First-principles data

Q: What does r²SCAN give for ZrAu4 [I4/m]?
A: The interband ε2 (0.5 eV) is 27, the interband ε2 (0.75 eV) is 23, the interband ε2 (1 eV) is 22, the interband ε2 (1.25 eV) is 35, the interband ε2 (1.5 eV) is 37 and the interband ε2 (2 eV) is 22.

Task: estimate the r²SCAN result for Pd1 Ru1 V1 [Cmc21].
Answer: interband ε2 (3 eV) 27 and interband ε2 (5 eV) 9.5

Q: What does r²SCAN give for Ag1 Au6 Ba2 Ga1 [R-3m]?
A: The interband ε2 (3 eV) is 5.9 and the interband ε2 (5 eV) is 4.6.

Task: estimate the r2SCAN+rVV10 result for Bi3 Ca1 La2 [Immm].
Answer: interband ε2 (0.5 eV) 25, interband ε2 (0.75 eV) 19, interband ε2 (1 eV) 12, interband ε2 (1.25 eV) 9.9, interband ε2 (1.5 eV) 8.3 and interband ε2 (2 eV) 7.3

Q: What does r²SCAN give for CaPd3PtB [P6/mmm]?
A: The interband ε2 (0.5 eV) is 48, the interband ε2 (0.75 eV) is 38, the interband ε2 (1 eV) is 30, the interband ε2 (1.25 eV) is 24, the interband ε2 (1.5 eV) is 24 and the interband ε2 (2 eV) is 18.

Task: estimate the r²SCAN result for Au4 Cu4 Sn1 [I4/m].
Answer: interband ε2 (0.5 eV) 138, interband ε2 (0.75 eV) 64, interband ε2 (1 eV) 32, interband ε2 (1.25 eV) 22, interband ε2 (1.5 eV) 15 and interband ε2 (2 eV) 12

Task: estimate the r²SCAN result for Al1 Au2 Ga1 La1 [P4/nmm].
Answer: interband ε2 (3 eV) 7.7 and interband ε2 (5 eV) 7.4

Task: estimate the r²SCAN result for Y2AuIn [Amm2].
Answer: interband ε2 (0.5 eV) 23, interband ε2 (0.75 eV) 41, interband ε2 (1 eV) 28, interband ε2 (1.25 eV) 33, interband ε2 (1.5 eV) 21 and interband ε2 (2 eV) 14